Simulation summary

transition-state theory on r2SCAN+rVV10 (no better than guessing on published processes) gives the initial uptake of RuO4 after the inhibitor 1,3-dimethylimidazol-2-ylidene (100 Pa; a layer with a one-molecule gap in each cell wherever it stays) on bare TiN(100) substrate compared with an amorphous Si$_3$N$_4$ substrate exposing 4.3 NH$_2$ and 4.3 NH sites per nm² (P$_{prec}$ = 10 Pa) (remark: this method missed its lab check on sticking probabilities; first steps on ideal surfaces, not a film's selectivity; one patch of a glass that a learned potential made; the limits are for a further step that takes 1 s or no time; the slab has a lower form; this approach missed its lab check on selectivity; uptake on TiN(100) may be too high) a lower bound of log10 of the TiN(100)-to-Si$_3$N$_4$ uptake-rate ratio at 150 °C of 7.5, a lower bound of log10 of the TiN(100)-to-Si$_3$N$_4$ uptake-rate ratio at 250 °C of 6.9, a lower bound of log10 of the TiN(100)-to-Si$_3$N$_4$ uptake-rate ratio at 350 °C of 6.4, an upper limit of the base-10 logarithm of the uptake rate on TiN(100) relative to Si$_3$N$_4$ at 150 °C of 10.4, an upper limit of the base-10 logarithm of the uptake rate on TiN(100) relative to Si$_3$N$_4$ at 250 °C of 9.2 and an upper limit of the base-10 logarithm of the uptake rate on TiN(100) relative to Si$_3$N$_4$ at 350 °C of 8.4.